Simulation summary

We ran PBEsol on the (10-10) surface of Y2ZrZn3 [P-3m1] (4.2 Å film) and found that its vacuum work function is 3.17 eV. When an ultrathin sheet of ordered InSe0.5S0.5 is calculated with vdW-DF-C09, the VBM depth below vacuum is 6.31 eV. When Ga3S4 [I4_1/amd] is calculated with r²SCAN, the cell length a is 7.214 Å and the cell length c is 10.25 Å. When a neutral Bi interstitial in FeBi2F8 [C2/m] (33-atom cell) is calculated with PBEsol, the net spin magnetisation per cell is 13 μ_B and the maximum site-projected spin moment is 3.621 μ_B.